Computed values

According to HSE06, Cs3 S1 Te1 Tl1 [No. 2] has a computed direct band gap of 2.58 eV.

At the r2SCAN+U level, tapiolite-(Mn) (MnTa$_{2}$O$_{6}$) shows a computed direct band gap of 2.32 eV.

According to r2SCAN0, tetragonal LaOF [No. 129] has a computed direct band gap of 7.47 eV, a crystal density of 6.02 g/cm3 and a formation energy ΔE$_{cp}$ relative to the most competing phases of -60 meV per atom. In experiments on LaOF (CaF2 type, Fm-3m), the density is 6 g/cm³ (X-ray density from lattice constants, X-ray diffraction).

According to r2SCAN+U+rVV10, Mn1 O3 Tc1 [No. 148] has a computed direct band gap of 1.82 eV.

At the r2SCAN+rVV10 level, Cl9 Fe2 Ga5 [No. 107] shows a computed direct band gap of 0.96 eV.

According to r2SCAN+rVV10, Ca2MgS3 [P-3m1] has a computed direct band gap of 3.76 eV.

According to r²SCAN, Al1 Ca2 Co1 O5 [No. 5] has a computed direct band gap of 0.54 eV.

At the HSE06+D3 level, P2 S3 Se3 Sn1 [No. 146] shows a computed direct band gap of 1.75 eV, a crystal density of 4.11 g/cm3 and a formation energy ΔE$_{cp}$ relative to the most competing phases of 9 meV per atom.